First-principles data

crystal  space group  functional  temperature coefficient of resistance (TCR) at 300 K [% per K]  electrical resistivity at 77 K [μΩ·cm]  8 nm wire resistivity at 300 K along the best of three axes [μΩ·cm]  300 K current-weighted mean free path of conduction electrons [nm]  τ_Drude (300 K) [fs]  electronic thermal conductivity from the Wiedemann–Franz law at 300 K [W/(m K)]
Sn₄Pt₂Pd  R-3m  DFT-r2SCAN  0.34  2.4  21  12  11  63
Ti₂HfN  Cmmm  DFT-r2SCAN  0.42  2.3  34  9.0  18  35
ScGe (scandium monogermanide)  I4₁/amd  DFT-r2SCAN  0.37  7.6  65  3.5  9.6  12
Sc6Rh7Al16  Fm-3m  DFT-r2SCAN  0.37  15  130  4.2  11  7.8
WMo3  P2/m  PBEsol+SOC  0.38  0.65  12  13  13  130
L12 Pt₃Mg  -  DFT-r2SCAN  0.35  2.5  21  6.4  8.3  56
ScRhSb  F-43m  PBEsol+SOC  0.36  4.5  45  4.5  9.4  25
In₂Ir₂Sr  I4/mmm  PBEsol+SOC  0.34  4.9  34  8.5  14  32
Re₂Zr  P6₃/mmc  DFT-r2SCAN  0.35  12  70  1.9  4.2  11
HfTiN2  P4/mmm  DFT-r2SCAN  0.39  3.1  25  2.9  3.3  31
YCaS₂  R-3m  DFT-r2SCAN  0.37  3.1  39  7.9  10  33
Al₉Co₂  P2₁/c  DFT-r2SCAN  0.40  2.6  42  10  18  26
Y4Mg3In  R-3m  DFT-r2SCAN  0.36  8.4  69  4.5  13  15
Ru₂BaP₂  I4/mmm  DFT-r2SCAN  0.39  2.9  40  12  21  35